Computed values

Q: What does LDA give for an Ir dopant on a Pt site in Ti3Pt (Pm-3n) (25% Ir)?
A: The N(E) within ~0.4 eV of E_F is 1.198 states/eV per atom.

Q: What does r²SCAN give for Si substituting for Al (4-fold site) in Y2Cu4GaAl3 (C222) (1 in 9)?
A: The N(E) within ~0.4 eV of E_F is 0.432 states/eV per atom.

Task: estimate the GGA-PBEsol result for a Pb dopant on a Sb site (site 3 of 3) in Pt2SnSb3 (Pm) (4.17% Pb).
Answer: N(E) within ~0.4 eV of E_F 0.285 states/eV per atom

Q: What does HSE06 give for C substituting for B in Fe5B2Si (I4/mcm) (1 in 8) (remark: doubtful: the cell isn't fully relaxed)?
A: The N(E) within ~0.4 eV of E_F is 0.285 states/eV per atom, the spin polarization near the Fermi level is -30.16 %, the net spin magnetization integrated over the cell is 53.84 μ_B and the maximum spin magnetic moment on a single atom is 2.983 μ_B.

Task: estimate the HSEsol result for Zr4RhGe (I422).
Answer: N(E) within ~0.4 eV of E_F 0.752 states/eV per atom

Q: What does HSE12s give for Fe4Co3Ni9 (P-4m2) (remark: doubtful: the cell isn't fully relaxed)?
A: The N(E) within ~0.4 eV of E_F is 0.345 states/eV per atom, the spin polarization near the Fermi level is -39.61 % and the maximum spin magnetic moment on a single atom is 3.708 μ_B.

Task: estimate the r²SCAN result for a neutral vacant La site (next to 3 Ir and 3 Te) in La8Ir3Te4Se (R-3m) (32-atom cell).
Answer: N(E) within ~0.4 eV of E_F 0.627 states/eV per atom

Q: What does rSCAN give for Pd4AlGaS6 (P1)?
A: The N(E) within ~0.4 eV of E_F is 0.291 states/eV per atom.

Q: What does AM05 give for Ag2CuAl4 (Cm)?
A: The N(E) within ~0.4 eV of E_F is 0.317 states/eV per atom.

Task: estimate the r²SCAN result for Br substituting for Te in PbTe2 (I4/mcm) (1 in 16).
Answer: N(E) within ~0.4 eV of E_F 0.206 states/eV per atom

Task: estimate the HSE12s result for YNi2Zn3 (P6/mmm).
Answer: N(E) within ~0.4 eV of E_F 0.457 states/eV per atom

Task: estimate the GGA-PBEsol result for a N dopant on a C site in Hf3AlC (Cmcm) (1 in 6).
Answer: N(E) within ~0.4 eV of E_F 0.563 states/eV per atom

Q: What does r²SCAN give for neutral Zr on the Sc site in ScZrZn2 (Fm-3m) (32-atom cell)?
A: The N(E) within ~0.4 eV of E_F is 0.747 states/eV per atom.

Q: What does vdW-DF-cx give for neutral Sn on the Hf site in SnHf2MoS8 (C2/m) (24-atom cell)?
A: The N(E) within ~0.4 eV of E_F is 0.382 states/eV per atom.

Q: What does MS-B86bl give for Y4IrIn (F-43m)?
A: The N(E) within ~0.4 eV of E_F is 0.824 states/eV per atom.

Q: What does r²SCAN give for Cd substituting for Ag in Pd3AgZn (C2/m) (1 in 6)?
A: The N(E) within ~0.4 eV of E_F is 0.372 states/eV per atom.

Q: What does GGA-PBEsol give for Ge3SiC (Cm)?
A: The N(E) within ~0.4 eV of E_F is 0.080 states/eV per atom.

Q: What does r²SCAN give for TaWIr3Co3 (Amm2)?
A: The N(E) within ~0.4 eV of E_F is 0.664 states/eV per atom.

Task: estimate the HISS result for Rh5Co8Ni3 (P3m1) (remark: doubtful: the cell isn't fully relaxed).
Answer: N(E) within ~0.4 eV of E_F 0.309 states/eV per atom, spin polarization near the Fermi level -18.27 % and maximum spin magnetic moment on a single atom 2.345 μ_B

Q: What does HSE06 give for Pb substituting for Ti in Ti3AlC (R-3m) (1 in 21)?
A: The N(E) within ~0.4 eV of E_F is 0.491 states/eV per atom.

Task: estimate the r²SCAN result for a neutral Al vacancy in Sr3Ga3Al2 (P21/m) (32-atom cell).
Answer: N(E) within ~0.4 eV of E_F 0.420 states/eV per atom

Q: What does r²SCAN give for a Sn dopant on an In site (site 1 of 5) in Ba2AgIn7 (C222) (1 in 21)?
A: The N(E) within ~0.4 eV of E_F is 0.344 states/eV per atom.

Task: estimate the LDA result for a neutral vacant As site (site 1 of 3) in Ga8As3Sb5 (P1) (32-atom cell).
Answer: N(E) within ~0.4 eV of E_F 0.136 states/eV per atom

Task: estimate the r2SCAN+D3(BJ) result for a Mg dopant on a Zn site in BaZnIn3 (I4mm) (1 in 5).
Answer: N(E) within ~0.4 eV of E_F 0.344 states/eV per atom

Task: estimate the r2SCAN+SOC result for Au3Ag2In (P-6m2).
Answer: N(E) within ~0.4 eV of E_F 0.299 states/eV per atom

Task: estimate the r²SCAN result for Mn substituting for Ti in TiNi2ZnAl4 (C2/m) (1 in 4).
Answer: N(E) within ~0.4 eV of E_F 0.386 states/eV per atom, spin polarization near the Fermi level 0.50 %, net spin magnetization integrated over the cell 2.067 μ_B and maximum spin magnetic moment on a single atom 3.339 μ_B

Task: estimate the HSE06 result for a Li dopant on a Pd site in CaPdAgZn (R3m) (1 in 8).
Answer: N(E) within ~0.4 eV of E_F 0.353 states/eV per atom

Task: estimate the r2SCAN-L result for SrGa3Al4 (P4/mmm).
Answer: N(E) within ~0.4 eV of E_F 0.262 states/eV per atom

Task: estimate the AM05 result for a neutral vacant Al site (next to 3 Al, 4 Pt and 3 Ru) in Ru3Pt4NiAl4 (Cm) (36-atom cell).
Answer: N(E) within ~0.4 eV of E_F 0.764 states/eV per atom

Task: estimate the BEEF-vdW result for LiVO2 (I41/amd).
Answer: N(E) within ~0.4 eV of E_F 0.503 states/eV per atom and maximum spin magnetic moment on a single atom 1.612 μ_B

Task: estimate the r²SCAN result for a neutral Nb vacancy (16-fold site) in Ta2Nb4Si5 (C2/c) (44-atom cell).
Answer: N(E) within ~0.4 eV of E_F 0.445 states/eV per atom

Q: What does r²SCAN give for a neutral Ru vacancy in LaRu2GeN (Cmcm) (30-atom cell)?
A: The N(E) within ~0.4 eV of E_F is 0.527 states/eV per atom.